First-principles data

We ran rev-vdW-DF2 on a single Pt adatom on Si(111), with one CH3 on each top Si atom (including any reaction with the surface) (remark: the same calculation in r2SCAN+rVV10 missed its lab check; includes a reaction with the surface; the program warned about an electronic state) and found that its single-atom adsorption strength relative to the gas-phase atom (higher = more strongly bound) is 4.03 eV.